Au8Pt3 (space group C2/m, monoclinic) / MS-PBEl / theoretical band gap 0.00 eV